First-principles data

| Compound | System | Theory | Remark | Transition-state energy relative to the gas-phase reactant [eV] |
|---|---|---|---|---|
| reaction Ru(CH2CHCH2)2(cod)* → Ru(CH2CHCH2)(CH2CHCH)(cod)* + H* on Ru(0001) precovered with 7.5 O per nm² | 1.59 nm² cell, cod: 1,5-cyclooctadiene | optB88-vdW//rev-vdW-DF2 | the same calculation in rev-vdW-DF2 missed its lab check on clean surfaces' barriers; any barrier to entering the layer is left out | -0.97 |
| the reaction HCHO* → CH2* + O* on Mo(110) precovered with 1.8 CH2CHCHCH2 per nm² | 1.12 nm² cell | optB88-vdW//rev-vdW-DF2 | the same calculation in rev-vdW-DF2 missed its lab check on clean surfaces' barriers; the layer has a lower arrangement that the search missed; any barrier to entering the layer is left out | -1.94 |